Computed values

With PBEsol, we obtain for the B step (close-packed, with a triangular microfacet) on the Ti-ended (111) surface of TiN (space group Fm-3m) (unreconstructed, one layer high, from the vicinal (221) surface with terraces 8.6 Å wide, lowest-energy edge termination in PBEsol at midway chemical potentials, whose least coordinated atom is Ti with 3 neighbours, with 0.67 more N atoms per period than the crystal and its terraces would have) a reduction in step energy per period due to relaxation of 375 meV, a number of missing neighbors within 2.53 Å per step period, in excess of those of the terraces of 0.00, a period along the step edge of 2.98 Å and a step height h of 2.43 Å.